Simulation summary

an O vacancy near the interface of amorphous Al2O3 on amorphous InGa3Zn2O8, 2.6 Å into the amorphous InGa3Zn2O8 from interface 1, total charge +1, reaction: H in the O vacancy → the vacancy + H on a nearby anion by DFT-r2SCAN (remark: one path at one site in one model; not checked against measurements) -> forward barrier 0.90 eV
As dangling bond (backed by two Ga and one As) near the interface of Al2O3 on As-terminated GaAs(001), 1.2 Å into the GaAs from interface 1, the upper As-terminated (001) face of GaAs against Al2O3, total charge 0, reaction: As• + H2 → As-H + H by r2SCAN+rVV10 (remark: one path at one site in one model; a route with other bond changes is lower; the released atom ends up bonded, not free; not checked against measurements) -> forward barrier 0.74 eV, reverse barrier 0.49 eV
a Si dangling bond (backed by two N and one O) near the interface of Si4O5N2 on Si(001), 4.1 Å into the amorphous Si4O5N2 from interface 1, total charge 0, reaction: Si-Cl + H2O → Si-OH + HCl by DFT-HSE06 (remark: one path at one site in one model; an end point may not be fully relaxed; the path dips below its start; not checked against measurements) -> forward barrier 0.73 eV, reaction energy (final less initial state) -0.04 eV
trivalent Si center back-bonded to two Si atoms and one O atom near the interface of Si(001)/SiO$_2$/HfO$_2$, 0.5 Å into the Si from interface 4, the lower (001) face of Si against SiO2, total charge 0, reaction: Si-H + H′2 → Si-H′ + HH′ by DFT-r2SCAN (remark: one path at one site in one model; the reactants have a lower arrangement; the same calculation in HSE06 missed its lab check) -> forward barrier 1.61 eV, reaction energy (final less initial state) -0.69 eV
regular Si-O bond near the interface of SiO2 on the polar faces of 4H-SiC, 1.7 Å into the amorphous SiO2 from interface 1, the Si face, (0001), of 4H-SiC against SiO2, total charge 0, reaction: Si-O + H2 → Si-H + H-O by HISS (remark: one path at one site in one model; not checked against measurements) -> forward barrier 3.24 eV, reverse barrier 1.35 eV, reaction energy (final less initial state) 1.89 eV
Si3≡Si• dangling bond near the SiO$_2$/Si(001) interface, 0.7 Å into the Si from interface 2, total charge 0, reaction: Si• + H2 → Si-H + H by HISS (remark: one path at one site in one model; the released atom ends up bonded, not free; an end point may not be fully relaxed; more than one step, with one saddle converged; the same calculation in HSE06 missed its lab check) -> forward barrier 1.15 eV
Ga dangling bond back-bonded to three N atoms near the Al$_2$O$_3$/Al$_{0.25}$Ga$_{0.75}$N(0001) interface, 0.9 Å into the Al0.25Ga0.75N from interface 1, the Ga face, (0001), of Al0.25Ga0.75N against Al2O3, total charge 0, reaction: Ga-H + H′2 → Ga-H′ + HH′ by DFT-r2SCAN (remark: one path at one site in one model; not checked against measurements) -> forward barrier 1.11 eV, reverse barrier 1.47 eV, reaction energy (final less initial state) -0.36 eV
Si dangling bond with three Si back-bonds near the SiO$_2$/Si$_{0.75}$Ge$_{0.25}$(001) interface, the Si$_{0.75}$Ge$_{0.25}$ strained to Si, 0.8 Å into the Si0.75Ge0.25 from interface 2, total charge +1, reaction: Si-H + H on an anion → bare Si + H2 by DFT-HSE06 (remark: one path at one site in one model; the H2 is bound to the site; the reactants have a lower arrangement; this method missed its lab check) -> forward barrier 0.27 eV, reaction energy (final less initial state) 0.01 eV